Calculated properties

crystal  symmetry  system  theory  remark  result
SrLiIn2Sn  I4mm, tetragonal  -  r2SCAN  -  density of states within about 0.4 eV of the Fermi level 0.187 states/eV per atom
RuCoCuGa  P4mm, tetragonal  -  PBEsol  -  density of states within about 0.4 eV of the Fermi level 1.080 states/eV per atom; spin polarisation near the Fermi level -38.13 %; largest spin moment on one atom 1.105 μB
Sc2AuTl  P4/mmm, tetragonal  -  HSE06  -  density of states within about 0.4 eV of the Fermi level 0.514 states/eV per atom
Cr2CN  P-6m2, hexagonal  (1,1) superlattice  r2SCAN  -  density of states within about 0.4 eV of the Fermi level 0.509 states/eV per atom
TiNiPt2Ga2  Amm2, orthorhombic  -  HSE12  -  density of states within about 0.4 eV of the Fermi level 0.444 states/eV per atom
MgCdTe2  P-3m1, trigonal  (3,3) superlattice  LDA  -  density of states within about 0.4 eV of the Fermi level 0.163 states/eV per atom
La2Ir2AlGa2  Cm  -  PBEsol  -  density of states within about 0.4 eV of the Fermi level 0.575 states/eV per atom
YbNiPtAs2  Cmme, orthorhombic  (1,1) superlattice  MS-B86bl  doubtful  density of states within about 0.4 eV of the Fermi level 0.461 states/eV per atom